DFT results

| Formula | Symmetry | System | Functional | Remark | Result | experimental value |
|---|---|---|---|---|---|---|
| 1T-Nb2CS2 | - | free-standing 2D crystal, 1-layer slab | PBE+D3(BJ) | - | average nearest-neighbor distance ⟨dNN⟩ 2.327 Å; thickness between the outermost atoms 5.662 Å; lattice constant a 3.244 Å | - |
| monoclinic ordered Sn0.5Ge0.5Se0.5S0.25Te0.25 | Pm | - | PBEsol | - | calculated electronic band gap 0.4 eV | - |
| hexagonal ordered FeGe0.5Si0.5 | P-6m2 | point defect Ga_Si (site 1 of 3), 1/9 substitution | PBEsol | - | lattice constant a 4.867 Å; cell parameter along the c axis 7.746 Å; average distance from the dopant site to its 6 nearest neighbors 2.428 Å; relative change in volume per atom 0.779 % | - |
| SnBi | I-4m2 | (100) surface, 15.5 Å film | LDA | - | surface energy γ 0.4 J m⁻² | - |
| orthorhombic ordered Cd0.25Hg0.75Se0.5Te0.5 | Cmm2 | point defect Bi_Te, 1/8 substitution | LDA | doubtful: it includes the strain energy of another functional's geometry | energy of substitution 1.2 eV | - |
| rhombohedral AlInMgO4 | R3m | - | SevenNet-l3i5 (machine-learned potential) | - | elastic stiffness constant C44 64.11 GPa; Poisson's ratio (Voigt–Reuss–Hill average) 0.321; isotropic aggregate VP 7.016 km/s; S-wave velocity of the polycrystalline material 3.604 km/s; elastic Debye temperature θD 531.8 K | - |
| orthorhombic ordered W0.5Mo0.5Se2 | Pmmn | - | CHGNet 0.3.0+D3(BJ) (machine-learned potential) | - | V/N 20 Å³/atom | - |
| rhombohedral Ru3TiO8 | R-3 | point defect H_i×, periodic cell with 24 atoms | LDA | - | electronic density of states near the Fermi level (within about 0.4 eV) 0.612 states/eV per atom | - |
| HfSiO4 | I-4m2 | (100) surface, 5.6 Å film | PBE | - | surface energy γ 0.7 J m⁻² | - |
| marcasite-type RuAs2 | Pnnm | point defect O_i×, 24-atom host supercell, Ru-rich regime | SCAN | doubtful: it includes the strain energy of another functional's geometry | formation enthalpy 0.6 eV | - |
| trigonal ordered InSe0.5S0.5 | P3m1 | - | PBE+D3(BJ) | - | V/N 28 Å³/atom | - |
| orthorhombic AlCsBr4 | Pnma | - | LDA | doubtful: it includes the strain energy of another functional's geometry | formation enthalpy -1.7 eV/atom | - |
| anti-K2NiF4-type Sr4Sb2O | - | point defect Bi_Sr (14-fold site), doped with 5% bismuth | PBEsol | doubtful: the moment doesn't fit the electron count, so bands are partly filled on this k-mesh | total spin magnetic moment of the cell 0.798 μB; highest spin moment of any atom 0.153 μB | - |
| rhombohedral GeSb2Te4 | R3m | point defect V_Sb× (site 1 of 2), periodic cell with 28 atoms | vdW-DF-cx | - | calculated largest energy gap near the Fermi level 0.240 eV; calculated HOMO-LUMO gap 0.000 eV | - |
| monoclinic Al4Ni3(0 0 1) | C2/m | 4.6 Å thin film | PBE | - | electronic density of states near the Fermi level (within about 0.2 eV) 0.649 states/eV per atom | - |
| monoclinic ordered Zr0.5Ti0.5Si | P21/m | point defect Al_Si (next to 2 Si, 3 Ti and 4 Zr), doped with 12.5% aluminum | LDA | - | electronic density of states near the Fermi level (within about 0.4 eV) 0.421 states/eV per atom | - |
| trigonal ordered In0.5Al0.5P0.5As0.5(11-20) | P3m1 | 10.3 Å thin film | PBE | - | conduction band minimum below the vacuum level 4.0 eV | - |
| trigonal ZnCd2S2Se | P3m1 | - | PBEsol | - | calculated lowest direct band-gap energy E_dir 0.514 eV | - |
| orthorhombic CdB4Sn | Pmmm | point defect N_i×, periodic cell with 24 atoms | r²SCAN | - | maximum change in position of a host atom 0.272 Å | - |
| stishovite (SiO2) | P42/mnm | point defect Sb_Si, 1/8 substitution | r²SCAN+D3(BJ)-ATM | doubtful | total spin magnetic moment of the cell 0.500 μB; highest spin moment of any atom 0.089 μB | - |
| trigonal Se | P3221 | neutral Se interstitial, 27-atom cell | HSE06+D3(BJ) | - | calculated largest energy gap near the Fermi level 0.684 eV; calculated HOMO-LUMO gap 0.684 eV | undoped Se (hexagonal, P3121): band gap 1.74 eV (300 K, direct) |
| loellingite FeAs2 | - | point defect Co_Fe, 1/8 substitution | SevenNet-0 (machine-learned potential) | - | energy of substitution -0.1 eV | - |
| 1T-PtSe2 | P-3m1 | sheet, 2 layers | PBE+D3(BJ) | - | ionization potential (IP) 4.8 eV | - |
| CoCuGaAs | Pmn21 | Si substituting for Ga, 1 in 8 | PBE | - | lattice constant a 3.408 Å; cell length b 5.663 Å; cell parameter along the c axis 5.865 Å; average distance from the dopant site to its 8 nearest neighbors 2.537 Å; relative change in volume per atom -0.712 % | - |
| monoclinic NbTaO5 | Pm | point defect N_O (next to 2 Ta), 1/20 substitution | r²SCAN | doubtful | highest spin moment of any atom 0.628 μB | - |
| W3Ni | Pm-3m | (111) surface, 6.7 Å film | PBEsol | - | average nearest-neighbor distance ⟨dNN⟩ 2.675 Å; slab thickness between the outermost nuclei 4.353 Å; smallest interatomic separation 2.666 Å | - |
| tetragonal ZnSnMg2O4 | P4/mmm | - | MACE-MPA-0 (machine-learned potential) | - | V/N 12 Å³/atom | - |
| orthorhombic VTlO3(0 1 0) | Pbcm | 11.0 Å thin film | r²SCANh | - | conduction band minimum below the vacuum level 3.9 eV | - |
| monoclinic Ta3Se3S | Cm | - | MACE-MPA-0 (machine-learned potential) | doubtful: the cell and its end members may not have kept one structure | energy of mixing ΔE_mix (reference states: Ta3S4 and Ta3Se4, both in space group C2/m) 31.70 meV per atom | - |
| tetragonal ordered Ca0.5Sr0.5O2(1 0 0) | I422 | 4.9 Å thin film | PBE | - | calculated electronic band gap 2.3 eV | - |
| rhombohedral ZnGaInO4 | R3m | point defect H_i×, relative to the pure elements, supercell of 28 atoms | PBE | doubtful: it includes the strain energy of another functional's geometry | formation enthalpy 1.3 eV | - |
| hexagonal ZnCdPF(11-20) | P-6m2 | 6.1 Å thin film | PBEsol | - | surface energy γ 0.5 J m⁻² | - |